Simulation summary

Q: What does DFT-r2SCAN give for the B_i–S_Cu defect pair in copper (Cu) (space group Fm3̄m) (supercell, N_sites = 108) (remark: not checked against measurements; the lone B has another site of nearly the same energy)?
A: The binding energy (most stable structure identified, positive for attraction and negative for repulsion) is 0.511 eV.

Q: What does RPBE on rescaled r2SCAN geometries give for the Mn-Mn pair (Mn on Al's site) in Al (space group Fm-3m) (108-site supercell, 3.96 Å apart, on lattice sites 3.99 Å apart, sharing 4 host neighbours, parallel moments) (remark: the same calculation in r2SCAN missed its lab check on indium's pairs in Cu and Ag; takes r2SCAN's k-mesh correction, which is too large for this functional; may not be converged with the k-mesh)?
A: The binding energy (positive for attraction) is 0.035 eV.

Q: What does rev-vdW-DF2 on r2SCAN+rVV10 geometries give for one Bi atom on defect-free freestanding single-layer 1T-PtS₂ (remark: the same calculation in r2SCAN+rVV10 missed its lab check; may not be converged)?
A: The binding energy at the global-minimum site with respect to the free atom, positive if bound is 0.97 eV and the energy at the top of the pass-through barrier, relative to the atom far from the sheet is 1.67 eV.

Q: What does RPBE on r2SCAN+rVV10 geometries give for one Au atom on free-standing pristine graphene, at 4% biaxial tension (remark: the same calculation in r2SCAN+rVV10 missed its lab check)?
A: The binding energy at the global-minimum site with respect to the free atom, positive if bound is -0.16 eV and the energy at the top of the pass-through barrier, relative to the atom far from the sheet is 9.55 eV.

Q: What does RPBE on rev-vdW-DF2 geometries give for one Zn atom on suspended single-layer 1H-TaS₂ containing one Ta vacancy (remark: the same calculation in r2SCAN+rVV10 missed its lab check)?
A: The binding energy at the global-minimum site with respect to the free atom, positive if bound is 2.81 eV, the energy at the top of the pass-through barrier, relative to the atom far from the sheet is -1.79 eV, the most favourable site energy, adatom on the perfect sheet taken as zero is -2.55 eV and the transition-state energy for passing through the sheet, relative to an adatom on the pristine sheet is -1.53 eV.

Task: estimate the RPBE on r2SCAN+rVV10 geometries result for one Pt atom on a free-standing 1H-MoS₂ sheet with an O impurity on one S site of the upper surface (remark: the same calculation in r2SCAN+rVV10 missed its lab check).
Answer: binding energy at the global-minimum site with respect to the free atom, positive if bound 2.16 eV, energy at the top of the pass-through barrier, relative to the atom far from the sheet 3.23 eV, most favourable site energy, adatom on the perfect sheet taken as zero -0.02 eV and transition-state energy for passing through the sheet, relative to an adatom on the pristine sheet 5.37 eV

Q: What does PBEsol on rescaled r2SCAN geometries give for the pair formed by an off-center O_Ir substitutional defect and an interstitial N atom in iridium (Ir) (space group Fm3̄m) (108-atom host supercell, solutes separated by 2.36 Å, no host atom adjacent to both, 3 iridium atoms around N and 3 around O) (remark: not checked against measurements; may include binding to the vacancy beside O; the interaction reaches far, so further shells and periodic images may matter)?
A: The binding energy (positive for attraction) is 0.976 eV.

Task: estimate the RPBE on r2SCAN+rVV10 geometries result for one Fe atom on suspended single-layer 1T-HfSe₂ with a closest-spaced pair of V_Se, one per face (remark: the same calculation in r2SCAN+rVV10 missed its lab check; the empty opening is metastable).
Answer: binding energy at the global-minimum site with respect to the free atom, positive if bound 3.56 eV, energy at the top of the pass-through barrier, relative to the atom far from the sheet -2.49 eV, most favourable site energy, adatom on the perfect sheet taken as zero -0.56 eV and transition-state energy for passing through the sheet, relative to an adatom on the pristine sheet 0.50 eV

Task: estimate the rev-vdW-DF2 on r2SCAN+rVV10 geometries result for one W atom on free-standing monolayer 1H-MoS₂ with one S vacancy in the top face, under 2% biaxial tensile strain (remark: the same calculation in r2SCAN+rVV10 missed its lab check).
Answer: binding energy at the global-minimum site with respect to the free atom, positive if bound 5.53 eV, energy at the top of the pass-through barrier, relative to the atom far from the sheet -3.09 eV, most favourable site energy, adatom on the perfect sheet taken as zero -0.89 eV and transition-state energy for passing through the sheet, relative to an adatom on the pristine sheet 1.56 eV

Task: estimate the HSE06+rVV10 on r2SCAN+rVV10 geometries result for one V atom on a free-standing trigonal-prismatic (1H) WS₂ monolayer missing one S atom from its upper face (remark: the same calculation in r2SCAN+rVV10 missed its lab check).
Answer: binding energy at the global-minimum site with respect to the free atom, positive if bound 3.64 eV, energy at the top of the pass-through barrier, relative to the atom far from the sheet 1.05 eV, most favourable site energy, adatom on the perfect sheet taken as zero -2.12 eV and transition-state energy for passing through the sheet, relative to an adatom on the pristine sheet 2.57 eV

Task: estimate the RPBE on r2SCAN+rVV10 geometries result for one Cd atom on free-standing graphene with a six-atom hole (one ring) whose 6 rim atoms each carry one H (remark: the same calculation in r2SCAN+rVV10 missed its lab check).
Answer: binding energy at the global-minimum site with respect to the free atom, positive if bound -0.14 eV, energy at the top of the pass-through barrier, relative to the atom far from the sheet 2.85 eV, most favourable site energy, adatom on the perfect sheet taken as zero 0.02 eV and transition-state energy for passing through the sheet, relative to an adatom on the pristine sheet 2.73 eV

Task: estimate the RPBE on r2SCAN+rVV10 geometries result for single Al adatom on a free-standing pristine GaSe monolayer (remark: the same calculation in r2SCAN+rVV10 missed its lab check; may not be converged).
Answer: binding energy at the global-minimum site with respect to the free atom, positive if bound 0.57 eV

Q: What does HSE06+rVV10 on r2SCAN+rVV10 geometries give for single Ru atom on freestanding 1H-MoS₂ monolayer with an S divacancy formed by removing the top and bottom S atoms of one column (remark: the same calculation in r2SCAN+rVV10 missed its lab check)?
A: The binding energy at the global-minimum site with respect to the free atom, positive if bound is 4.55 eV, the energy at the top of the pass-through barrier, relative to the atom far from the sheet is -1.84 eV, the most favourable site energy, adatom on the perfect sheet taken as zero is -2.06 eV and the transition-state energy for passing through the sheet, relative to an adatom on the pristine sheet is 0.65 eV.

Task: estimate the rev-vdW-DF2 on r2SCAN+rVV10 geometries result for one Sc atom on free-standing graphene with a Stone-Wales defect (remark: the same calculation in r2SCAN+rVV10 missed its lab check).
Answer: binding energy at the global-minimum site with respect to the free atom, positive if bound 3.17 eV, energy at the top of the pass-through barrier, relative to the atom far from the sheet 1.41 eV, most favourable site energy, adatom on the perfect sheet taken as zero -1.63 eV and transition-state energy for passing through the sheet, relative to an adatom on the pristine sheet 2.95 eV

Q: What does rev-vdW-DF2 on r2SCAN+rVV10 geometries give for one Hf atom on a free-standing trigonal-prismatic (1H) WSe₂ monolayer missing one Se atom from its upper face (remark: the same calculation in r2SCAN+rVV10 missed its lab check)?
A: The binding energy at the global-minimum site with respect to the free atom, positive if bound is 6.26 eV, the energy at the top of the pass-through barrier, relative to the atom far from the sheet is -1.80 eV, the most favourable site energy, adatom on the perfect sheet taken as zero is -4.62 eV and the transition-state energy for passing through the sheet, relative to an adatom on the pristine sheet is -0.15 eV.

Task: estimate the rev-vdW-DF2 on r2SCAN+rVV10 geometries result for one Hf atom on a free-standing 1H-WS₂ sheet missing one complete WS_6 trigonal prism (remark: the same calculation in r2SCAN+rVV10 missed its lab check; the empty opening is metastable).
Answer: binding energy at the global-minimum site with respect to the free atom, positive if bound 9.27 eV, energy at the top of the pass-through barrier, relative to the atom far from the sheet -9.08 eV, most favourable site energy, adatom on the perfect sheet taken as zero -7.25 eV and transition-state energy for passing through the sheet, relative to an adatom on the pristine sheet -7.06 eV

Q: What does RPBE on r2SCAN+rVV10 geometries give for one Pd atom on free-standing monolayer 1H-MoS2 with one S vacancy in the upper face (remark: the same calculation in r2SCAN+rVV10 missed its lab check)?
A: The binding energy at the global-minimum site with respect to the free atom, positive if bound is 3.20 eV, the energy at the top of the pass-through barrier, relative to the atom far from the sheet is 3.02 eV, the most favourable site energy, adatom on the perfect sheet taken as zero is -1.68 eV and the transition-state energy for passing through the sheet, relative to an adatom on the pristine sheet is 4.54 eV.

Q: What does rev-vdW-DF2 on r2SCAN+rVV10 geometries give for one In atom on free-standing monolayer h-BN with a six-atom hole (one ring) (remark: the same calculation in r2SCAN+rVV10 missed its lab check)?
A: The binding energy at the global-minimum site with respect to the free atom, positive if bound is 4.09 eV and the most favourable site energy, adatom on the perfect sheet taken as zero is -3.80 eV.

Task: estimate the RPBE on r2SCAN+rVV10 geometries result for one Ni atom on free-standing pristine monolayer 1H-WSe₂, at 6% biaxial tension (remark: the same calculation in r2SCAN+rVV10 missed its lab check).
Answer: binding energy at the global-minimum site with respect to the free atom, positive if bound 2.90 eV and energy at the top of the pass-through barrier, relative to the atom far from the sheet -2.12 eV

Q: What does r2SCAN+rVV10 give for one Nb atom on free-standing monolayer h-BN with a four-atom hole (one N and its three neighbours) (remark: this method missed its lab check)?
A: The binding energy at the global-minimum site with respect to the free atom, positive if bound is 12.88 eV, the adsorption energy at the most stable site relative to bulk Nb, negative if more stable than the bulk is -6.12 eV and the most favourable site energy, adatom on the perfect sheet taken as zero is -11.95 eV.

Q: What does r2SCAN+rVV10 give for a single Mo adatom on free-standing pristine graphene under 6% biaxial tensile strain (remark: this method missed its lab check)?
A: The binding energy at the global-minimum site with respect to the free atom, positive if bound is 0.64 eV, the energy at the top of the pass-through barrier, relative to the atom far from the sheet is 2.68 eV, the adsorption energy at the most stable site relative to bulk Mo, negative if more stable than the bulk is 5.35 eV and the ΔE_TS for passing through the sheet (ref. bulk Mo) is 8.67 eV.

Q: What does r2SCAN+rVV10 give for one C atom on free-standing monolayer h-BN with a divacancy (remark: barely checked against measurements)?
A: The adsorption energy E_ads at the most favourable site (referenced to the free atom, positive means bound) is 9.32 eV.

Q: What does RPBE on r2SCAN+rVV10 geometries give for one Cr atom on free-standing pristine monolayer h-BN, at 4% biaxial tension (remark: the same calculation in r2SCAN+rVV10 missed its lab check)?
A: The binding energy at the global-minimum site with respect to the free atom, positive if bound is -0.10 eV and the energy at the top of the pass-through barrier, relative to the atom far from the sheet is 4.87 eV.

Q: What does r2SCAN+rVV10 give for one Al atom on suspended single-layer 1T-HfS₂ with a closest-spaced pair of V_S, one per face (remark: this method missed its lab check)?
A: The binding energy at the global-minimum site with respect to the free atom, positive if bound is 2.91 eV, the energy at the top of the pass-through barrier, relative to the atom far from the sheet is -2.02 eV, the adsorption energy at the most stable site relative to bulk Al, negative if more stable than the bulk is 0.83 eV, the ΔE_TS for passing through the sheet (ref. bulk Al) is 1.71 eV, the most favourable site energy, adatom on the perfect sheet taken as zero is -0.56 eV and the transition-state energy for passing through the sheet, relative to an adatom on the pristine sheet is 0.32 eV.

Task: estimate the rev-vdW-DF2 on r2SCAN+rVV10 geometries result for one Bi atom on an unsupported 1H-MoS₂ monolayer in which a single Mo is replaced with Re (remark: the same calculation in r2SCAN+rVV10 missed its lab check).
Answer: binding energy at the global-minimum site with respect to the free atom, positive if bound 0.43 eV, energy at the top of the pass-through barrier, relative to the atom far from the sheet 5.77 eV, most favourable site energy, adatom on the perfect sheet taken as zero -0.03 eV and transition-state energy for passing through the sheet, relative to an adatom on the pristine sheet 6.17 eV

Task: estimate the RPBE on r2SCAN+rVV10 geometries result for one palladium atom on free-standing graphene with a six-atom hole (one ring) whose 6 rim atoms each carry one fluorine atom (remark: the same calculation in r2SCAN+rVV10 missed its lab check).
Answer: binding energy at the global-minimum site with respect to the free atom, positive if bound 0.86 eV, energy at the top of the pass-through barrier, relative to the atom far from the sheet 1.00 eV, most favourable site energy, adatom on the perfect sheet taken as zero -0.20 eV and transition-state energy for passing through the sheet, relative to an adatom on the pristine sheet 1.65 eV

Q: What does RPBE on r2SCAN+rVV10 geometries give for single Re atom on freestanding 1H-MoS₂ monolayer with an S divacancy formed by removing the top and bottom S atoms of one column (remark: the same calculation in r2SCAN+rVV10 missed its lab check; a second code binds it more weakly)?
A: The binding energy at the global-minimum site with respect to the free atom, positive if bound is 3.47 eV and the energy at the top of the pass-through barrier, relative to the atom far from the sheet is -1.04 eV.

Q: What does rev-vdW-DF2 on r2SCAN+rVV10 geometries give for single Cr atom on suspended single-layer 1T-PtS₂ with one V_S in the top face (remark: the same calculation in r2SCAN+rVV10 missed its lab check; a lower state that displaces an atom of the sheet isn't counted)?
A: The binding energy at the global-minimum site with respect to the free atom, positive if bound is 3.21 eV and the most favourable site energy, adatom on the perfect sheet taken as zero is -1.33 eV.

Q: What does HSE06+rVV10 on r2SCAN+rVV10 geometries give for one Cs atom on free-standing graphene with a divacancy whose 4 rim atoms are replaced by N (remark: the same calculation in r2SCAN+rVV10 missed its lab check)?
A: The binding energy at the global-minimum site with respect to the free atom, positive if bound is 3.33 eV, the energy at the top of the pass-through barrier, relative to the atom far from the sheet is 5.10 eV, the most favourable site energy, adatom on the perfect sheet taken as zero is -1.68 eV and the transition-state energy for passing through the sheet, relative to an adatom on the pristine sheet is 6.75 eV.

Task: estimate the r2SCAN+rVV10 result for one Al atom on free-standing monolayer 1T-SnS2 with one S vacancy in the upper face (remark: this method missed its lab check; a site away from the opening is lower).
Answer: binding energy at the global-minimum site with respect to the free atom, positive if bound 4.95 eV, adsorption energy at the most stable site relative to bulk Al, negative if more stable than the bulk -1.22 eV and most favourable site energy, adatom on the perfect sheet taken as zero -1.34 eV

Task: estimate the rev-vdW-DF2 on r2SCAN+rVV10 geometries result for one Cu atom on free-standing monolayer 1H-WSe2 with one W vacancy (remark: the same calculation in r2SCAN+rVV10 missed its lab check).
Answer: binding energy at the global-minimum site with respect to the free atom, positive if bound 4.28 eV, energy at the top of the pass-through barrier, relative to the atom far from the sheet -4.10 eV, most favourable site energy, adatom on the perfect sheet taken as zero -3.29 eV and transition-state energy for passing through the sheet, relative to an adatom on the pristine sheet -3.11 eV

Task: estimate the RPBE on r2SCAN+rVV10 geometries result for one Co atom on free-standing monolayer 1T-PtS2 with two S vacancies, one in each face and as close as they can be (remark: the same calculation in r2SCAN+rVV10 missed its lab check; the empty opening is metastable; a lower state that displaces an atom of the sheet isn't counted).
Answer: binding energy at the global-minimum site with respect to the free atom, positive if bound 3.24 eV and most favourable site energy, adatom on the perfect sheet taken as zero -1.51 eV